Hf2NbSe2Te4 in P3m1, no. 156 by r2SCAN+D3(BJ) -> unit cell dimension a 3.789 Å, cell length c 19.87 Å
η-Fe5Si3 by r²SCAN -> unit cell dimension a 6.707 Å, cell length c 4.661 Å [measured: a = 6.76, c = 4.736 Å (hexagonal P6_3/mcm, 298 K, zero-pressure value of quadratic fit to compression data, ADXRD in DAC)]
L12 Pt3Al, Sn replacing Al, 1 in 8 by r²SCAN -> unit cell dimension a 3.907 Å, average nearest-neighbor distance at the 12-coordinate dopant site 2.814 Å, atomic volume change ΔΩ/Ω0 1.367 %
Ca3Ir2Ga in R-3c, no. 167, Ge replacing Ga, 1 in 4 by r²SCAN -> unit cell dimension a 8.407 Å, cell length c 14.49 Å, average nearest-neighbor distance at the 2-coordinate dopant site 2.343 Å, atomic volume change ΔΩ/Ω0 0.145 %
InSe in R-3m by HSE06+D3 -> unit cell dimension a 4.036 Å, cell length c 25.78 Å, mass per unit volume 5.309 g/cm^3, average distance from each atom to its closest neighbor 2.642 Å, average bond length from Se to its 3 closest atoms 2.642 Å [measured: InSe (rhombohedral, R3m): density = 5.53 g/cm³]
Rb3OI in P63/mmc, no. 194, S replacing I, 1 in 6 by r²SCAN -> unit cell dimension a 7.701 Å, cell length c 6.775 Å, average nearest-neighbor distance at the 18-coordinate dopant site 4.132 Å, atomic volume change ΔΩ/Ω0 -5.106 %
La2Se2HF in P-6m2, Cd substituting for La (next to 3 H), 1 in 8 by r²SCAN -> unit cell dimension a 4.166 Å, cell length c 8.174 Å, average nearest-neighbor distance at the 3-coordinate dopant site 2.057 Å, atomic volume change ΔΩ/Ω0 -0.470 %
FeRh4ZnIn2 in P4/mmm, no. 123 by GGA-PBEsol -> unit cell dimension a 4.361 Å, cell length c 6.170 Å
SrScHfPt2, (100) film, about 9 Å thick by GGA-PBEsol -> unit cell dimension a 4.545 Å, b-axis lattice constant 11.02 Å, average distance from each atom to its closest neighbor 2.726 Å, out-of-plane distance between the outermost atoms 6.871 Å
AuGa2 in I4/mmm, no. 139, Cd replacing Ga, under -1% of biaxial strain in the (001) plane, 1 in 16 by GGA-PBEsol -> unit cell dimension a 4.258 Å, cell length c 6.283 Å, average nearest-neighbor distance at the 4-coordinate dopant site 2.720 Å, atomic volume change ΔΩ/Ω0 0.764 %
CaRhNiSi2 in I-4m2 by r²SCAN -> unit cell dimension a 3.985 Å, cell length c 9.977 Å
RuNi4Si10 in R-3m, Ge substituting for Si (site 4 of 5), 3.33% Ge by GGA-PBEsol -> unit cell dimension a 3.829 Å, cell length c 47.53 Å, average nearest-neighbor distance at the 10-coordinate dopant site 2.606 Å, atomic volume change ΔΩ/Ω0 0.516 %